First-principles data

Q: What does RPBE//rev-vdW-DF2 give for the surface step CH2CNC* + O* → CHCNC* + OH* on the (10-15) face of ruthenium (remark: not checked against measurements)?
A: The ΔE_rxn (species adsorbed separately) is 0.59 eV.

Q: What does r2SCAN+rVV10//rev-vdW-DF2 give for the reaction MoCp(CO)2(NO)* + O* → MoCp(CO)(NO)* + CO2* on Mo(321) (remark: this method puts whole depositions too far uphill)?
A: The ΔE_rxn (species adsorbed separately) is 1.00 eV.

Task: estimate the optB88-vdW//rev-vdW-DF2 result for Si(CH3)2(OC(CH3)(CHC(CH3)(O)))* → acac* + Si(CH3)2* on Ir(111) (acac: acetylacetonate) (remark: not checked against measurements).
Answer: ΔE_rxn (species adsorbed separately) 0.34 eV

Task: estimate the rev-vdW-DF2 result for CH3N(C)CH2C(CH)O* → CH3N(C)CH2CO* + CH* on Ni(111) (remark: not checked against measurements).
Answer: ΔE_rxn (species adsorbed separately) -0.01 eV